Simulation summary

## GaCrTe3 (space group R-3, #148)
r²SCAN+rVV10 results
remark: the magnetic order is undecided
net magnetic moment μ: 0.60 Bohr magnetons per atom

## α2-Ti3Ga
r2SCAN results
net magnetic moment μ: 0.00 Bohr magnetons per atom

## Sc8ZrN6 (space group R-3, #148), temperature: 1600
PET-MAD, by classical dynamics results
linear thermal expansivity α averaged over 300–1600 K in MD with a foundation potential: 10.6 10⁻⁶/K

## YZr4N5 (space group Immm, #71)
r2SCAN results
shear modulus: 157 GPa
E-modulus: 387 GPa